crystal & symmetry & case & theory & remark & average volume per atom [Å^3/atom] \\
\hline
Y$_2$SrF$_8$ & C2/m & uniaxial strain ∥ [001]: -1% & r²SCAN & - & 13 \\
oxygen (O) & Cmcm & at a pressure of 1.5 GPa & SCAN+rVV10 & - & 10 \\
In$_2$ScLu & P4/mmm & - & HSE06 & - & 24 \\
ZnK2Cs2Sb2 & R-3m & - & SOGGA & - & 45 \\
Si$_3$C$_2$ & Cm & (001) biaxial strain, ε = +1.6% & MEAM (force field) & doubtful: it relaxed to a cell whose proportions differ from the given one's by over 8% & 12 \\
ZnSnAsSb & R3m & - & TM & - & 27 \\
AgCuCdGeS4 & I-4 & - & r²SCAN & - & 21 \\
GeSi$_7$C$_2$ & R3m & at a pressure of 6 GPa & HSE06 & - & 16 \\
LiBSe$_2$ & I$\bar{4}$2d & at a pressure of 3 GPa & r2SCAN+D3(BJ) & - & 17 \\
Sc3Pb & Pm-3m & - & PET-OMat-S (machine-learned potential) & - & 24 \\
CuTaTi$_2$ & P4/mmm & - & PET-OMat-S (machine-learned potential) & - & 16 \\
Bi$_3$Ru$_2$Co$_4$Mn$_3$ & Imm2 & - & HSE12s & doubtful & 17 \\